Task: estimate the GW (G0W0 from PBEsol) result for In5Ga3Se7S (P3m1).
Answer: calculated minimum direct energy gap 1.273 eV

Q: What does GGA-PBEsol give for NaZnBiSb (I4/mmm)?
A: The DOS near EF (about ±0.2 eV) is 0.444 states/eV per atom.

Task: estimate the r²SCAN result for Fe2Co3Ge (C2/m) (remark: doubtful: it includes the strain energy of another functional's geometry).
Answer: formation energy -0.08 eV per atom

Q: What does SevenNet-l3i5 (machine-learned potential) give for Sn4Pb2S3Te3 (P2/m)?
A: The softest optical mode frequency at q = 0 (negative if unstable) is -75.04 1/cm.

Q: What does GGA-PBEsol give for Tl2CuAuI6 (I4/mmm)?
A: The volume per atom is 35.0 A^3/atom.

Task: estimate the GGA-PBEsol result for Hf3Co2Ni3 (P-62m).
Answer: volume per atom 14.1 A^3/atom

Q: What does GGA-PBEsol give for RuPb2 (P4/mmm)?
A: The volume per atom is 23.0 A^3/atom.

Task: estimate the TM result for VW3N5 (Cm).
Answer: calculated band gap 0.00 eV